{"compound": "•Si≡O_3 centre near the Si(001)/SiO₂ interface (model 2)", "system": "2.6 Å into the amorphous SiO2 from interface 1, total charge 0, reaction: Si-H + H′2 → Si-H′ + HH′", "method": "HISS", "remark": "one path at one site in one model; the same calculation in HSE06 missed its lab check", "activation barrier in the forward direction [eV]": 2.91, "reverse barrier [eV]": 2.87, "energy change of the reaction (products minus reactants) [eV]": 0.04}
{"compound": "threefold-coordinated C atom on a top-layer Si site (three C neighbors, one dangling bond) near the polar 4H-SiC/SiO₂ interface in model 4", "system": "0.9 Å into the 4H-SiC from interface 1, the Si face, (0001), of 4H-SiC against SiO2, total charge 0, reaction: C-H + HF → C-F + H2", "method": "RPBE", "remark": "one path at one site in one model; an end point may not be fully relaxed; more than one step, with one saddle converged; a lower spin state wasn't relaxed; not checked against measurements", "activation barrier in the forward direction [eV]": 4.09, "reverse barrier [eV]": 3.09}
{"compound": "normal Si–Si bond in the vicinity of the Si₀.₇₅Ge₀.₂₅(001)/SiO₂ interface (Si₀.₇₅Ge₀.₂₅ at the in-plane lattice constant of Si)", "system": "1.6 Å into the Si0.75Ge0.25 from interface 1, total charge +1, reaction: Si-H-Si → Si-Si + H on a nearby anion", "method": "hybrid DFT (HSE06)", "remark": "one path at one site in one model; not checked against measurements", "activation barrier in the forward direction [eV]": 1.45}